First-principles data

## Rh2AgSn2 [P4/mbm, #127], (101) surface, 11.4 Å thick film
PBEsol results
WF: 4.48 eV